DFT results

CF3C(O)2CHC(CF3)O(ads) → CF3C(O)2CC(CF3)O(ads) + H(ads) on the Ir(100) surface by rev-vdW-DF2 => d(C–H) at the transition state for the bond being cleaved 1.48 Å, rigid-slab imaginary frequency at the first-order saddle point, given as a positive number 755 cm^-1, net Bader charge on the adsorbate in the activated complex -1.53 e, zero-point energy correction to the forward activation energy -0.15 eV